Calculated properties

We ran DFT-PBEsol on Ba3ZrPb2O9 in #164 and found that its bulk modulus is 134 GPa.
We ran PET-MAD-S 1.6 (machine-learned potential) on NaCuI2 in #123 and found that its bulk modulus is 31 GPa.
As measured, Cu (Fm-3m) has a bulk modulus of 138 GPa (fcc). We ran PBE+D3(BJ) on copper in #225 and found that its bulk modulus is 165 GPa.
We ran PET-OMat-S (machine-learned potential) on ScHfFe4 in #216 and found that its bulk modulus is 111 GPa.
When Hf2MoMnAl2 in #38 is calculated with PET-OMat-S (machine-learned potential), the bulk modulus is 138 GPa.
When CsCl-type RhIn in Pm-3m is calculated with DFT-PBE, the bulk modulus is 149 GPa.
When Cd4CCl4 in I4/mmm is calculated with PET-OMAD-S (machine-learned potential), the bulk modulus is 71 GPa.
We ran DFT-r2SCAN on dibarium silicide in #225 and found that its bulk modulus is 23 GPa.
We ran PET-OMat-S (machine-learned potential) on Zr4In2BO in #164 and found that its bulk modulus is 92 GPa.
When MnCoAlSi in F-43m is calculated with PET-OMat-S (machine-learned potential), the bulk modulus is 201 GPa.
In experiments on WSe2 (P63/mmc), the bulk modulus is 72 GPa. When 2H-tungsten diselenide in #194 is calculated with rev-vdW-DF2, the bulk modulus is 48 GPa.
When B2 ruthenium monosilicide is calculated with DFT-r2SCAN, the bulk modulus is 285 GPa.